With r²SCAN+rVV10, we obtain for rhombohedral Lu2YBiO6 (No. 146) an electron effective mass m* of 1.16 m_0.